Simulation summary

r2SCAN+rVV10 run on Th3Tl5 (Cmcm), (112) surface finished: surface energy σ = 1.18 J/m^2